formula; system; method; remark; result
clean Cu(100); N atom (bonded to 5 Cu of the surface) of adsorbed atomic N, coverage 0.99 per nm²; RPBE ΔSCF on r2SCAN+rVV10 geometries; not checked against measurements; N 1s BE shift from N with 3 bonded H neighbors in NH3 vapor (WF of the adsorbate-free surface added) -4.68 eV
α-quartz SiO2(0001), 9.7 geminal silanols/nm², after OH → F exchange of 6.3 per nm²; one impact of a neutral 25 eV Ar atom, incident along the normal, aimed at a point 0.1 Å from the highest Si atom, on a line that passes 1.10 Å from F 0.1 Å above the top and 1.50 Å from O 0.4 Å below the top, slab at 0 K, at the moment of the greatest force on the projectile; RPBE on r2SCAN geometries; "not checked against measurements; one trajectory, not a mean"; potential energy change ΔE_pot from the resting slab and far-off projectile 9.47 eV
CO_ad on the CoAl(110) facet terminated by both Al and Co in the presence of 13.2 preadsorbed aluminum atoms per nm²; 0.91 nm² cell; rev-vdW-DF2; this method missed its lab check on clean surfaces; "surface binding energy of the adsorbate, Eb (negative if bound) -1.37 eV; change in adsorption energy relative to the clean surface (positive = weaker binding) 0.93 eV"
In-Ga-Zn oxide (amorphous, 1:4:1 metal atomic ratio); "Ga atom (bonded to 4 O; 2.15 Å from the defect) at an O vacancy (charge +2; the missing O was bonded to 1 Ga and 2 Zn; nearest metals Ga at 2.2 Å, Zn at 2.4 Å, Zn at 2.6 Å, Ga at 3.2 Å and Ga at 3.5 Å)"; LAK on r2SCAN geometries; "such values missed their lab check; a learned potential made the glass; includes a lasting rearrangement of the glass"; C_Q(⁷¹Ga) 42.1 MHz
β-Ga2O3; iron–magnesium defect pair (Fe_Ga–Mg_Ga), charge +1, spin 3/2, on the Ga site with 6 O at a mean 2.00 Å and the Ga site with 6 O at a mean 2.00 Å, about C1 symmetry, nucleus: O with 1 Fe at 1.86 Å and 2 Ga at 1.89 to 1.91 Å, 1.86 Å from the atom with the most spin; PBEsol on HSE06 geometries; the ground state is unsure; "¹⁷O Fermi contact term -4.35 MHz; ¹⁷O anisotropic hfi parameter (A∥ − a)/2 -5.84 MHz; electric quadrupole interaction constant eQV_zz/h of O-17 6.02 MHz; net unpaired spin inside the atomic Voronoi polyhedron 0.107 electrons"
tungsten in place of an titanium atom in amorphous Ru50Ti50; mean over sites; RPBE on r2SCAN geometries; "not checked against measurements; a learned potential made the glass; only 1 site gave a value"; substitution energy with bulk W and bulk Ti as reference states 1.00 eV
amorphous In-Ga oxide (In:Ga = 1:2); "O atom (bonded to 3 Ga; 2.37 Å from the defect) at an O vacancy holding one H (charge -1; as H on metal; the missing O was bonded to 1 In and 3 Ga; nearest metals Ga at 1.4 Å, Ga at 2.0 Å, Ga at 2.3 Å, In at 3.1 Å and Ga at 3.3 Å)"; HSE06 on r2SCAN geometries; "such values missed their lab check; a learned potential made the glass; metals trap two of the electrons, and in HSE06 such forms are almost never as stable as charge +1"; ¹⁷O quadrupolar coupling constant C_Q 5.56 MHz
bond scission in AlH(CH3)2* to give AlH(CH3)* and CH3* on Al-terminated RuAl(100) with a pre-existing F adlayer of 13.0 atoms per nm²; 1.07 nm² cell; rev-vdW-DF2; "this method missed its lab check on clean surfaces' barriers; the surface itself rearranges; the barrier may be too high, as the path starts above the reactants' lowest state; the saddle has no imaginary mode on a rigid slab; the layer rearranges into a higher form than its reference, and a lower one may exist; the saddle is mainly another motion than the bond's breaking"; intrinsic activation energy of the surface step, from the adsorbed reactant 1.17 eV